{"formula": "the reaction RhCl3* → RhCl2* + Cl* on Al/Rh-terminated RhAl(110) precovered with 15.8 Rh per nm²", "case": "1.01 nm² cell", "xc": "rev-vdW-DF2", "remark": "this method missed its lab check on clean surfaces' barriers; the surface itself rearranges", "transition-state energy relative to the gas-phase reactant [eV]": -5.08}
{"formula": "(110) surface of tungsten, initially bare, with 7.1 hydrogen atoms added per square nanometer", "case": "recoil ejection of WH from the surface, 11.43 eV outward recoil normal to the surface applied to all of WH including shared ligands, one trajectory, 10 W-W, 2 W-H, 2 H-W bonds to the surface, W 1.07 Å below the highest atom, A = 0.85 nm², T = 0 K, fragment tracked as kicked atoms plus retained ligands, lost pieces excluded", "xc": "r²SCAN molecular dynamics", "maximum restoring force on the departing fragment [eV/Å]": 4.09, "fragment rise at F_max [angstrom]": 1.65}
{"formula": "2×1-reconstructed (100) face of silicon with each row consisting of identically oriented OH–Si–Si–H dimers", "case": "band of the symmetric Mo-O stretch of O bonded to Mo (one mode per cell) at the reacting site before the step O-H* + O-MoO2Cl* → (O)2MoO2* + HCl (earlier: MoO2Cl2 binds at O-H and loses Cl as HCl), cell area 1.2 nm²", "xc": "PBEsol", "remark": "not checked against measurements; another conformer than in r2SCAN+rVV10", "infrared band strength per cell for out-of-plane polarisation [km/mol]": 0.2}
{"formula": "amorphous indium gallium zinc oxide with an atomic ratio of In:Ga:Zn = 1:1:4", "case": "O atom (neighbours Ga at 1.87 Å (which has 4 O), Zn at 1.96 Å (4 O), In at 2.07 Å (4 O); 3.14 Å from the defect) at interstitial H (charge -1; as H on metal; nearest metals Zn at 1.9 Å, In at 1.9 Å, Zn at 2.2 Å, Zn at 2.5 Å and Zn at 3.2 Å)", "xc": "LAK on r²SCAN geometries", "remark": "such values missed their lab check; a learned potential made the glass; usually not the lowest form at this charge; includes a lasting rearrangement of the glass", "electric quadrupole coupling constant C_Q of the O-17 nucleus [MHz]": 4.57, "ηQ": 0.51}
{"formula": "Sn at the Ir Σ3 (112)[1-10] symmetric tilt GB (fcc)", "case": "areal solute density 1/0.72 nm⁻²", "xc": "RPBE", "remark": "the same calculation in r2SCAN missed its lab check", "energy change on moving the solute from a substitutional site in bulk Ir to the most stable segregation site [eV]": -0.58}
{"formula": "hydroxylated monoclinic HfO2(-111), with 2.3 terminal OH and 2.3 bridging OH per nm²", "case": "surface O atom (bonded to H and Hf, and to Al of the adsorbate; 0.4 Å above the adsorbate-free surface's top heavy atom) beside intact adsorbed AlHMe2, coverage 0.76 per nm²", "xc": "r²SCAN ΔSCF on r²SCAN+rVV10 geometries", "remark": "its lab check passed, but had no case like this; a bond of the surface opens", "binding energy Eb of the oxygen 1s level with respect to the vacuum level of the surface without adsorbates (calibrated to one measured line) [eV]": 537.14, "ΔBE(O 1s) vs. the substrate peak [eV]": 1.94, "O 1s core-level shift excluding final-state screening, relative to the same line of the substrate [eV]": 0.56, "ΔBE_final(O 1s) vs. substrate peak [eV]": 1.38}
{"formula": "ZrSi", "sg": "Cmcm", "case": "oxygen interstitial adjacent to a missing zirconium atom (O(i)–V(Zr))", "xc": "LAK + defect scattering theory", "remark": "not checked against measurements", "orientationally averaged specific residual resistivity (dilute limit) [μΩ cm per at.%]": 73.4}
{"formula": "one H atom on free-standing monolayer h-BN with a 21.8° tilt boundary of pentagons and heptagons, with B-B bonds", "case": "the relaxed defect's two sides differ, and one is called the upper, at the transition state for passing through", "xc": "r²SCAN+rVV10", "height above the mid-plane of the sheet [angstrom]": 0.23, "net Bader charge of hydrogen [e]": -0.91, "μ_H (PAW sphere) [Bohr magnetons]": 0.00, "minimum H(guest)–B(sheet) distance [angstrom]": 1.20, "maximum atomic displacement Δr_max within the membrane [angstrom]": 0.23, "strain energy of the sheet [eV]": 0.69}